Simulation summary

Q: What does r2SCAN give for Ti migration by the interstitial mechanism in GaAs (F-43m) (zinc-blende, charge +1, unpaired electrons: 3)?
A: The ΔE$_m$ for 3D migration is 1.54 eV.

Task: estimate the r2SCAN result for Ni diffusing interstitially in Si (diamond-cubic, net charge 0).
Answer: ΔE$_m$ for three-dimensional migration 0.12 eV

Task: estimate the r²SCAN on a learned potential's paths result for La vacancy hopping in La$_3$IrO$_7$ (Cmcm) (ion charge: 3, path: the easiest).
Answer: migration barrier 1.34 eV

Task: estimate the r2SCAN result for C diffusing interstitially in ZnSe (F$\bar{4}$3m) (zinc-blende, doubly positive).
Answer: ΔE$_m$ for 3D migration 0.63 eV

Task: estimate the r2SCAN result for migration of the In$_\text{Zn}$–V$_\text{Zn}$ pair in ZnTe (F$\bar{4}$3m) (zinc-blende, singly negative).
Answer: ΔE$_m$ for 3D migration 1.41 eV and maximum saddle-point energy of jumps in which the solute moves 1.18 eV

Q: What does HSE06 give for Na diffusing interstitially in Cu$_2$O (Pn$\bar{3}$m) (cuprite, singly positive)?
A: The ΔE$_m$ for 3D migration is 0.17 eV.

Task: estimate the RPA+ on r²SCAN's orbitals result for Ni diffusing interstitially in HfSiO$_4$ (zircon-type, net charge 0) (remark: this method missed its lab check).
Answer: migration energy along the [0 0 1] direction 0.13 eV

Q: What does r2SCAN give for Ge migration by the interstitial mechanism in InGaAs2 (ordered zinc-blende, charge +2)?
A: The migration energy within the (0 0 1) plane is 1.03 eV.

Q: What does r²SCAN on a learned potential's paths give for Al migration by the interstitial mechanism in GaAlP2 (I-42d) (charge: 3, path: the easiest)?
A: The migration barrier is 1.29 eV.

Task: estimate the r2SCAN result for C diffusing interstitially in TiO$_2$ (rutile, net charge +4) (remark: this method missed its lab check).
Answer: migration energy along the [0 0 1] direction 0.85 eV

Task: estimate the RPA+ on HSE06's orbitals result for Co diffusing interstitially in MgO (rock-salt, net charge 0, unpaired electrons: 1) (remark: this method missed its lab check).
Answer: ΔE$_m$ for three-dimensional migration 0.10 eV

Q: What does RPA+ on r²SCAN's orbitals give for Ge diffusing interstitially in ZnO (wurtzite, doubly positive) (remark: In r2SCAN a form with the displaced host atom further from the guest, or the host further rearranged, lies up to 0.3 eV below the lowest compact form; this method missed its lab check)?
A: The migration energy within the (0 0 1) plane is 0.75 eV.

Task: estimate the RPA+ on HSE06's orbitals result for Zn diffusing interstitially in BAs (zinc-blende, doubly positive) (remark: this method missed its lab check).
Answer: ΔE$_m$ for three-dimensional migration 1.45 eV

Task: estimate the RPA+ on HSE06's orbitals result for Ge diffusing interstitially in ZnS (zinc-blende, net charge 0) (remark: this method missed its lab check).
Answer: ΔE$_m$ for three-dimensional migration 0.69 eV

Q: What does r2SCAN give for Sb diffusing interstitially in HfZrO$_4$ (Pc) (ordered ferroelectric, net charge +5) (remark: The r2SCAN search in the smaller supercell gave a path whose top lies 0.3 eV above this path's highest saddle in that same cell; In r2SCAN the search met a form with two or more host atoms on other elements' sites, 2.4 eV under the path's top)?
A: The migration barrier within the (0 1 0) plane is 2.74 eV and the upper-bound estimate of the three-dimensional migration energy barrier is 3.75 eV.

Task: estimate the HSE06 result for In diffusing interstitially in Ge (Fd$\bar{3}$m) (diamond-cubic, singly positive).
Answer: ΔE$_m$ for 3D migration 1.34 eV

Q: What does HSE06 on a learned potential's paths give for diffusion of interstitial Cu in kesterite-type CZGS (ion charge: 1, path: the easiest)?
A: The migration barrier is 0.17 eV.

Task: estimate the r2SCAN result for migration of the Cl$_\text{O}$–V$_\text{O}$ pair in SnO$_2$ (rutile, singly positive) (remark: The lowest form has the vacancy as far from the guest as the definition allows, so they may repel, and be kept together only by the definition; this method missed its lab check).
Answer: migration energy along the [0 0 1] direction 3.62 eV

Q: What does RPA+ on HSE06's orbitals give for Cl vacancy hopping in RbCl (rock-salt, singly positive)?
A: The migration energy for a single jump over the shortest distance (4.68 Å) is 0.69 eV.

Q: What does HSE06 give for Si diffusing interstitially in BN (zinc-blende, doubly positive) (remark: this method missed its lab check)?
A: The ΔE$_m$ for three-dimensional migration is 4.45 eV.

Task: estimate the r2SCAN result for Na diffusing interstitially in GaN (wurtzite, singly positive) (remark: this method missed its lab check).
Answer: migration energy along the [0 0 1] direction 2.48 eV

Q: What does r²SCAN on a learned potential's paths give for Zn diffusing interstitially in CdZn$_7$Se$_8$ (F$\bar{4}$3m) (ion charge: 2, path: the easiest)?
A: The migration barrier is 0.74 eV.

Q: What does HSE06 give for S diffusing interstitially in GeO$_2$ (α-quartz, net charge 0) (remark: this method missed its lab check)?
A: The migration energy along the [0 0 1] direction is 1.08 eV.

Task: estimate the RPA+ on r²SCAN's orbitals result for Fe diffusing interstitially in MoS$_2$ (bulk 2H, singly positive, unpaired electrons: 3) (remark: this method missed its lab check).
Answer: migration energy within the (0 0 1) plane 0.38 eV